Calculated properties

PBEsol predicts that Co₂MoTa(110) (space group Pmmm) (8.6 Å film) has an average nearest-neighbor distance ⟨dNN⟩ of 2.505 Å, a film thickness (nucleus to nucleus) of 6.583 Å and a shortest interatomic contact of 2.482 Å.
LDA gives In2SbBi (space group P4mm) a density of electronic states g(E) within roughly 0.4 eV on either side of the Fermi level of 0.355 states/eV per atom.